We ran DFT-PBEsol on L12 Pt₃Sn (Pm3̄m, No. 221) and found that its lowest Γ-point phonon frequency excluding acoustic modes (imaginary reported as negative) is 90.79 1/cm. When BaLaV₂O₆ (P4/mmm, No. 123) is calculated with PBE+U, the enthalpy of formation is -3.05 eV atom⁻¹. In experiments on MgSiO3 (enstatite, Pbca), the band gap is 8.8 eV (300 K, normal-incidence specular reflectance). We ran HSE06@PBE on MgSiO3 (Pbcn) and found that its calculated VBM–CBM gap is 6.77 eV. We ran DFT (LDA) on LiAsSe₂ (Cc, No. 9) (remark: doubtful) and found that its effective mass of electrons is 0.27 m0. When Ba2Hf2P3I3 (P-6m2) is calculated with MS2, the calculated VBM–CBM gap is 0.00 eV. We ran DFT-PBEsol on Cd4HgTe5 (I-4) and found that its mean atomic volume is 34.2 Å³ per atom. When SrPbZr2O6 (Pmm2) (on the lattice of CaPbZr2O6) is calculated with DFT-PBEsol, the nearest-neighbor distance averaged over all atoms is 2.120 angstrom and the average Sr-site bond length (5 nearest neighbors) is 2.660 angstrom. We ran DFT-PBEsol on InBi (Pmmn, No. 59) (biaxial ε∥ = -2%, (001) plane) (remark: doubtful) and found that its average vF is 10.24 10⁵ m/s and its strain energy is 6.809 meV/atom.